crystal, system, theory, remark, energy of the segregated solute minus that of the solute on a substitutional site in bulk Mo [eV]
tantalum at the Σ17 (530)[001] symmetric tilt boundary of bcc Mo, "substituting on the most open Mo site, one solute atom per 0.87 nm²", r²SCAN, this method missed its lab check, -0.10